{"compound": "amorphous InGaZnO4", "system": "O atom (bonded to 2 In, 1 Ga and 1 Zn at 1.89 to 2.22 Å), defect-free, quenched sample 7", "method": "r²SCAN", "remark": "such values missed their lab check; a learned potential made the glass", "¹⁷O C_Q [MHz]": -3.46, "η (EFG)": 0.75}